[r2SCAN+rVV10] bare W(110), reaction Mo(C6H6)2 → C12H11Mo* + H* (by C-H scission) at a full inhibitor layer of acetic acid (bound by AcOH → C2H3O2* + ½ H2; 7.4 per nm²), less one molecule per cell,, 1.48 nm² cell (remark: a spectator ligand has slipped on or left its metal): Bader charge on the reacting W atom in the transition state = 0.21 e, Bader charge on the reacting C atom in the transition state = -0.25 e, Bader charge on the reacting H atom in the transition state = -0.26 e